With HSE06+D3(BJ), we obtain for an O vacancy with 2 N in place of 2 O beside it near the interface of amorphous Al2O3 on monolayer MoS2 (1.5 Å into the amorphous Al2O3 from interface 1) (remark: one site in one model; a metastable level; includes a wider rearrangement of the stack; this method missed its lab check) an ε(+2/+1) − E_VBM (monolayer MoS₂) of 0.45 eV.
With HSE06+D3(BJ), we obtain for an S vacancy with added F near the interface of amorphous HfO2 on monolayer MoS2 (1.5 Å into the monolayer MoS2 from interface 1) (remark: one site in one model; this method missed its lab check) an ε(+1/0) − E_VBM (monolayer MoS₂) of 1.28 eV and an ε(0/-1) − E_VBM (monolayer MoS₂) of 2.02 eV.
With HSE06+D3(BJ), we obtain for V_S near the interface of amorphous SiO₂ deposited on monolayer MoS₂ (z = 1.5 Å into the ML MoS₂ from interface 1, site with 3 Mo nearest neighbours) (remark: one site in one model; one charge is only metastable; this method missed its lab check) an ε(+1/0) − E_VBM (monolayer MoS₂) of -0.06 eV, a (+1/0) defect level below EC of 1L MoS₂ of 2.18 eV, a Fermi level above the amorphous SiO₂ VBM at which charge states +1 and 0 have equal formation energy of 2.64 eV and an Ec − E(+1/0), amorphous SiO₂ of 4.83 eV.